First-principles data

Mg3Rh5B2 [P4/mbm]
functional: r2SCAN meta-GGA
ΔE for loss of Mg(s): 1.36 eV per Mg atom
weight loss as magnesium in the first decomposition step: 6.7 %

Mg4Rh3Au [R-3m]
functional: r2SCAN meta-GGA
ΔE for loss of Mg(s): 0.87 eV per Mg atom
weight loss as magnesium in the first decomposition step: 2.7 %